Formula & Case & Functional & Remark & Change in the ferromagnetic slab's spin magnetic moment on monolayer formation [μB per molecule] \\
\hline
bare Co(0001) & ordered monolayer of the phosphonic acid C11H25O3P (R-PO(OH)2 → RPO3H* + ½ H2, R = undecyl), 4.76 molecules per nm², 1 per cell & BEEF-vdW on rev-vdW-DF2 geometries & not checked against measurements; uncertain by about 0.2 μB & 0.0 \\